crystal & case & functional & remark & result \\
\hline
isolated system of one neutral scandium atom and one neutral silver atom & scandium projectile, silver target at rest, energies in the laboratory system, classical scattering by the repulsive branch of the lowest state identified & scalar-relativistic r2SCAN & not checked against measurements & nuclear stopping power per unit atomic number density at 142 eV 237 eV Å²; nuclear stopping power per unit atomic number density at 425 eV 439 eV Å²; nuclear stopping power per unit atomic number density at 1417 eV 806 eV Å²; nuclear stopping power per unit atomic number density at 4250 eV 1230 eV Å² \\
the reaction CH4* → CH3* + H* on Si/Ti-terminated C54-TiSi2(131) (axes a < b < c) & - & r2SCAN+rVV10//rev-vdW-DF2 & the same calculation in rev-vdW-DF2 missed its lab check & energy barrier for the surface reaction from the adsorbed initial state 1.01 eV; apparent activation barrier, referenced to the gas-phase reactant 0.50 eV \\